{"compound": "bare GaN(10-10)", "system": "O atom (bonded to H and C, and to Ga of the surface) of intact adsorbed MeOH, coverage 1.01 per nm²", "method": "r2SCAN ΔSCF on r2SCAN+rVV10 geometries", "remark": "its lab check passed, but had no case like this; at best metastable, as a reacted form is lower", "O 1s binding energy (referenced to the vacuum level of the adsorbate-free surface, calibrated to one measured line) [eV]": 539.48}
{"compound": "bare β-Si3N4(10-10)", "system": "C atom (in C5H7O2; bonded to H and 2 C) of reacted acetylacetone (enol) (split into C5H7O2 (on Si) and H (on N)), coverage 0.76 per nm²", "method": "r2SCAN ΔSCF on r2SCAN+rVV10 geometries", "remark": "not checked against measurements; other products may be lower", "initial-state part of the C 1s shift (relative to C bonded to H and 2 C in gaseous Hacac) [eV]": 2.40}
{"compound": "the gas-phase dissociative ionization e⁻ + Mn(iPr-amd)2 → Mn(iPr-amd)⁺ + iPr-amd + 2 e⁻", "system": "iPr-amd: N,N'-diisopropylacetamidinato", "method": "r2SCAN-D4//ωB97X-D3(BJ)", "remark": "not checked against measurements", "reaction threshold energy from thermochemistry at 0 K [eV]": 9.72}
{"compound": "α-Al2O3", "space_group": "R-3c", "system": "Hf on Al's site next to Hf on Al's site, charge +1, spin 1/2, about D3 symmetry, nucleus: O with 2 Al at 1.87 Å and 2 Hf at 2.15 Å, 2.15 Å from the atom with the most spin, mean of 3 alike", "method": "hybrid DFT (HSE06)", "¹⁷O Fermi contact term [MHz]": -10.3, "¹⁷O dipolar hyperfine coupling T (A∥ = a_iso + 2T) [MHz]": -5.32, "¹⁷O quadrupole coupling constant [MHz]": -2.83, "η": 0.69, "spin-up minus spin-down electron count in the atom's Voronoi cell [electrons]": 0.055, "local s-channel spin population (PAW-sphere projection) [electrons]": 0.001}